We ran r2SCAN meta-GGA on a Zn atom (bonded to 4 O at 1.88 to 2.04 Å) in non-crystalline InGaZnO4 formed by cooling at 270 kelvin per picosecond (sample 8, generated by quenching, no defect introduced) (remark: such values missed their lab check; a learned potential made the glass) and found that its C_Q (e²qQ/h) of ⁶⁷Zn is -16.2 MHz and its EFG tensor asymmetry is 0.84.